r²SCAN+rVV10 and r²SCAN predicts that AgAlGeTe4 (I-4) has an average ħω_LO of 23 meV.